Calculated properties

Task: estimate the r²SCAN+U result for PbNiIn2O6 (R3).
Answer: average Bader charge of Pb 2.07 e, average Bader charge of Ni 1.36 e, average Bader charge of In 1.96 e and average Bader charge of O -1.22 e

Task: estimate the r2SCAN meta-GGA result for tetragonal CaAuZnGe2 (#119).
Answer: average Bader charge of Ca 1.43 e, average Bader charge of Au -0.82 e, average Bader charge of Zn 0.30 e and average Bader charge of Ge -0.45 e

Q: What does r²SCAN+rVV10 give for TlBiCdSe3 (P21/m)?
A: The average Bader charge of Tl is 0.59 e, the average Bader charge of Bi is 1.13 e, the average Bader charge of Cd is 0.71 e and the average Bader charge of Se is -0.81 e.

Task: estimate the r2SCAN meta-GGA result for SrCaPdAg (Amm2).
Answer: average Bader charge of Sr 1.30 e, average Bader charge of Ca 1.35 e, average Bader charge of Pd -1.48 e and average Bader charge of Ag -1.17 e

Q: What does r2SCAN meta-GGA give for orthorhombic YFe5Ga7 (#44)?
A: The average Bader charge of Y is 1.62 e, the average Bader charge of Fe is -0.08 e and the average Bader charge of Ga is -0.17 e.

Q: What does r2SCAN meta-GGA give for Na2Au2SeS (Amm2)?
A: The average Bader charge of Na is 0.87 e, the average Bader charge of Au is -0.15 e, the average Bader charge of Se is -0.67 e and the average Bader charge of S is -0.76 e.

Task: estimate the r2SCAN meta-GGA result for aragonite-type AmBO3.
Answer: average Bader charge of Am 2.19 e, average Bader charge of B 2.39 e and average Bader charge of O -1.53 e

Q: What does r²SCAN+rVV10 give for monoclinic C6H18Br4N2Po (#9)?
A: The average Bader charge of N is -1.11 e, the average Bader charge of H is 0.18 e, the average Bader charge of C is 0.10 e, the average Bader charge of Po is 0.81 e and the average Bader charge of Br is -0.59 e.

Q: What does r²SCAN+rVV10 give for (C2H10N2)(C4H2O4) (P-1)?
A: The average Bader charge of C is 0.67 e, the average Bader charge of H is 0.29 e, the average Bader charge of O is -1.27 e and the average Bader charge of N is -1.20 e.

Q: What does r2SCAN meta-GGA give for Ni4Sb (I4/m)?
A: The average Bader charge of Ni is -0.08 e and the average Bader charge of Sb is 0.31 e.

Task: estimate the r2SCAN meta-GGA result for MgZn (Pm-3m).
Answer: average Bader charge of Mg 1.54 e and average Bader charge of Zn -1.54 e

Q: What does r2SCAN meta-GGA give for rhombohedral AgIn12Sn6 (#148)?
A: The average Bader charge of Ag is -0.23 e, the average Bader charge of In is 0.07 e and the average Bader charge of Sn is -0.09 e.